Computed values

Formula & Space group & Case & experiment & Theory & Calculated widest gap near the Fermi level [eV] & Calculated gap between filled and empty levels [eV] \\
\hline
InGaSeTe & R3m & I substituting for Te, under -1.5% of biaxial strain in the (0001) plane (on the ordered crystal's own axes), 14.3% I & - & DFT (LDA) & 0.307 & 0.000 \\
TiSnS$_3$Se & No. 156 & - & - & hybrid DFT (HSE06) & 0.561 & 0.561 \\
ScF3 & Pm-3m & In substituting for Sc, 1 in 8 & - & rev-vdW-DF2 & 5.763 & 5.763 \\
t-hafnia & - & N dopant on an O site, 12.5% N doping, -2% biaxial strain in the (001) plane & undoped HfO2 (amorphous): band gap = 5.7 eV (electron energy loss spectroscopy) & DFT (PBEsol) & 3.127 & 0.000 \\